Mg2Ni3Si (R-3m) was studied in DFT-HSE06, where its lowest Γ-point phonon frequency excluding acoustic modes (imaginary reported as negative) equals 116.4 cm^-1.
WVS3Se (P3m1) ((0001) plane strained biaxially by +0.5%) was studied in rVV10, where its lowest Γ-point phonon frequency excluding acoustic modes (imaginary reported as negative) equals 27.49 cm^-1.
Within DFT-PBEsol, o-P2O5 is found to have a lowest Γ-point phonon frequency excluding acoustic modes (imaginary reported as negative) of 77.71 cm^-1, a direction-averaged optical dielectric constant of 2.524 and a directionally averaged long-wavelength refractive index of 1.589. In experiments on it, the refractive index is 1.578 (O-form, orthorhombic, at 589 nm, middle principal value).
Cd2HgZnSe4 (P-4m2) was studied in PET-MAD-S 1.6 (machine-learned potential), where its lowest Γ-point phonon frequency excluding acoustic modes (imaginary reported as negative) equals 22.35 cm^-1, its lattice thermal conductivity at 300 K, averaged over x, y and z equals 1.143 W/mK, its lattice thermal conductivity κ⊥ (normal to c) at 300 K equals 1.312 W/mK, its phonon thermal conductivity along the c-axis at 300 K equals 0.806 W/mK and its isotropic average of the lattice thermal conductivity tensor at 300 K in the absence of isotopic disorder equals 1.158 W/mK.
CdCN2 (I-42d) was studied in DFT-r2SCAN, where its lowest Γ-point phonon frequency excluding acoustic modes (imaginary reported as negative) equals 24.88 cm^-1.
KO2Cl (Cmcm) was studied in DFT-r2SCAN, where its lowest Γ-point phonon frequency excluding acoustic modes (imaginary reported as negative) equals -31.27 cm^-1, its direction-averaged optical dielectric constant equals 2.497 and its directionally averaged long-wavelength refractive index equals 1.580.
Within DFT-PBEsol, GaSbO4 (C2/m) is found to have a lowest Γ-point phonon frequency excluding acoustic modes (imaginary reported as negative) of 102.8 cm^-1, a direction-averaged optical dielectric constant of 4.209 and a directionally averaged long-wavelength refractive index of 2.051.
Within DFT-r2SCAN, Sr2CaO3 (P-3m1) (ε_biax = +1% in the (0001) plane, all other strains zero) is found to have a lowest Γ-point phonon frequency excluding acoustic modes (imaginary reported as negative) of 97.82 cm^-1.
Within DFT-PBEsol, ZnAl4As4S (R3m) ((0001) plane strained biaxially by +0.8%) is found to have a lowest Γ-point phonon frequency excluding acoustic modes (imaginary reported as negative) of 49.89 cm^-1.
Within DFT-r2SCAN, Ag2CuAsTe4 (I-4) (+2% biaxial strain in the (110) plane) is found to have a lowest Γ-point phonon frequency excluding acoustic modes (imaginary reported as negative) of 25.37 cm^-1.
Within DFT-r2SCAN, CaMg2Ga2N4 (Cm) (keeping the CaMg2Al2N4 lattice) is found to have a lowest Γ-point phonon frequency excluding acoustic modes (imaginary reported as negative) of 112.1 cm^-1, a direction-averaged optical dielectric constant of 5.347 and a directionally averaged long-wavelength refractive index of 2.312.
SrSi2-type BaSi2 (ε_biax = +2% in the (111) plane, all other strains zero) was studied in MACE-MPA-0 (machine-learned potential), where its lowest Γ-point phonon frequency excluding acoustic modes (imaginary reported as negative) equals 60.65 cm^-1.
Within DFT-PBEsol, Sr2InTaO6 (C2/m) is found to have a lowest Γ-point phonon frequency excluding acoustic modes (imaginary reported as negative) of 72.06 cm^-1.
Within MACE-MPA-0 (machine-learned potential), KRb3Cl4F4 (Amm2) ([001]–[100] shear strain: +5.4%) is found to have a lowest Γ-point phonon frequency excluding acoustic modes (imaginary reported as negative) of 52.09 cm^-1.
Within DFT (LDA), cubic CaSiO3 perovskite (Pm-3m) (-1% [001] uniaxial strain) is found to have a lowest Γ-point phonon frequency excluding acoustic modes (imaginary reported as negative) of 225.8 cm^-1, a direction-averaged optical dielectric constant of 3.819, a directionally averaged long-wavelength refractive index of 1.954 and a double refraction (ne − no) of -0.005. In the lab, unstrained CaSiO3 (phase not stated) shows a refractive index of 1.62. In the lab, unstrained CaSiO3 (wollastonite, triclinic, P-1) shows a size of the birefringence of 0.014 (at 589 nm, natural mineral).
Within DFT-r2SCAN, InGa3BBi5 (R3m) (on the lattice of InGa3BSb5) is found to have a lowest Γ-point phonon frequency excluding acoustic modes (imaginary reported as negative) of 11.08 cm^-1.
Mg5ZnO6 (P-6m2) (at 8 GPa) was studied in DFT-PBEsol, where its lowest Γ-point phonon frequency excluding acoustic modes (imaginary reported as negative) equals 117.8 cm^-1, its lattice thermal conductivity at 300 K, averaged over x, y and z equals 36.60 W/mK, its lattice thermal conductivity κ⊥ (normal to c) at 300 K equals 34.19 W/mK, its phonon thermal conductivity along the c-axis at 300 K equals 41.42 W/mK and its isotropic average of the lattice thermal conductivity tensor at 300 K in the absence of isotopic disorder equals 38.49 W/mK.
PtIr2Cu3 (P-6m2) was studied in DFT-r2SCAN, where its lowest Γ-point phonon frequency excluding acoustic modes (imaginary reported as negative) equals 40.82 cm^-1.
La6IrO12 (R-3) (+2.4% strain along [0001], no Poisson relaxation) was studied in MACE-MPA-0+D3(BJ) (machine-learned potential), where its lowest Γ-point phonon frequency excluding acoustic modes (imaginary reported as negative) equals 81.54 cm^-1.
Within DFT (LDA), TaNi (P4/nmm) is found to have a lowest Γ-point phonon frequency excluding acoustic modes (imaginary reported as negative) of 140.0 cm^-1.
In5AlN6 (Cmmm) was studied in DFT-PBEsol, where its lowest Γ-point phonon frequency excluding acoustic modes (imaginary reported as negative) equals -223.9 cm^-1.
Within PET-MAD-S 1.6 (machine-learned potential), Cu3VS3Se (R3m) is found to have a lowest Γ-point phonon frequency excluding acoustic modes (imaginary reported as negative) of 79.99 cm^-1, a lattice thermal conductivity at 300 K, averaged over x, y and z of 7.863 W/mK, a lattice thermal conductivity κ⊥ (normal to c) at 300 K of 7.255 W/mK, a phonon thermal conductivity along the c-axis at 300 K of 9.080 W/mK and an isotropic average of the lattice thermal conductivity tensor at 300 K in the absence of isotopic disorder of 7.983 W/mK.
SnSe2 (I-42d) (keeping the GeSe2 lattice) was studied in DFT-PBEsol, where its lowest Γ-point phonon frequency excluding acoustic modes (imaginary reported as negative) equals 42.17 cm^-1.
Within DFT-HSE06, SrPbZnO2ICl (Cm) is found to have a lowest Γ-point phonon frequency excluding acoustic modes (imaginary reported as negative) of 49.95 cm^-1.
anatase HfO2 (at 3 GPa) was studied in PET-OMAD-S (machine-learned potential), where its lowest Γ-point phonon frequency excluding acoustic modes (imaginary reported as negative) equals 109.9 cm^-1.
Mn2CuSi (P4/mmm) was studied in PET-OMat-S (machine-learned potential), where its lowest Γ-point phonon frequency excluding acoustic modes (imaginary reported as negative) equals 167.5 cm^-1.
Nb4B2SnS (P-6m2) was studied in DFT-r2SCAN, where its lowest Γ-point phonon frequency excluding acoustic modes (imaginary reported as negative) equals 91.37 cm^-1.
MgCoNi2C (P4/mmm) was studied in DFT-PBEsol, where its lowest Γ-point phonon frequency excluding acoustic modes (imaginary reported as negative) equals 134.9 cm^-1.
TiNiCuAl (F-43m) ((001) plane strained biaxially by -0.5%) was studied in EAM (force field), where its lowest Γ-point phonon frequency excluding acoustic modes (imaginary reported as negative) equals 161.2 cm^-1.
ZrWCoSi2 (I-4m2) ((110) plane strained biaxially by -1.5%) was studied in DFT-HSE06, where its lowest Γ-point phonon frequency excluding acoustic modes (imaginary reported as negative) equals 125.6 cm^-1.
WCo (Pmma) ((001) plane strained biaxially by +0.75%) was studied in DFT-PBEsol, where its lowest Γ-point phonon frequency excluding acoustic modes (imaginary reported as negative) equals 70.21 cm^-1.
IrPtGe4 (P4/mmm) was studied in DFT-r2SCAN, where its lowest Γ-point phonon frequency excluding acoustic modes (imaginary reported as negative) equals 94.06 cm^-1.